Simulation summary

transition-state theory on optB88-vdW//r2SCAN+rVV10 predicts that the reaction O-H* + Ta(NtBu)(NMe2)3 → O-Ta(NtBu)(NMe2)2* + HNMe2 (Ta(NtBu)(NMe2)3 = (tert-butylimido)tris(dimethylamido)tantalum) at a full inhibitor layer of (dimethylamino)trimethylsilane (bound by SiMe3(NMe2) + H* → SiC3H9* + C2H7N; 2.8 per nm²), less one molecule per cell, on amorphous SiO2 with 4.1 OH per nm² (1.45 nm² cell, gas at 10 Pa) (remark: not checked against measurements; one patch of a glass that a learned potential made; the slab has a lower form; with estimated vibrations) has a Arrhenius activation energy of desorption of the gaseous product (250 °C) of 0.67 eV and a log10 of the rate constant of desorption of the gaseous product in s⁻¹ (250 °C) of 11.8.